Task: estimate the DFT (r2SCAN) result for the 24 Zn atoms in a-InZnO (In:Zn = 2:1) (pristine structure from quench run 7) (remark: not checked against measurements; a learned potential made the glass).
Answer: average initial-state chemical shift in Zn 1s binding energy for the 15 sites that are 4-fold coordinated by oxygen, referenced to the mean over all zinc sites 0.01 eV and average initial-state chemical shift in Zn 1s binding energy for the 9 sites that are 5-fold coordinated by oxygen, referenced to the mean over all zinc sites -0.02 eV